We ran r2SCAN+rVV10 on Li11MgFe12Se12S12 (P1) and found that its formation enthalpy is -0.85 eV/atom.
When La2MnCo17Ge4Si4 (Fmmm) is calculated with r2SCAN, the formation enthalpy is -0.29 eV/atom.
When Ba2Fe6O11 (P-6) is calculated with r2SCAN+U, the formation enthalpy is -1.97 eV/atom.
We ran r2SCAN on Ag3InGeO5 (Cm) and found that its formation enthalpy is -1.06 eV/atom.